Computed values

hydrogen-terminated silicon (111) surface (one H per topmost atom) after uptake of 2.6 HCl per square nanometer, recoil ejection of H from the surface, 1.15 nm² slab at 0 K, H launched along the outward normal from 0.70 Å below the top atom, 1 bond to substrate Si
functional: DFT-r2SCAN
bond length d_H–Si to the substrate before the impulse: 1.49 Å
q_Bader of the kicked H (before the kick): -0.61 e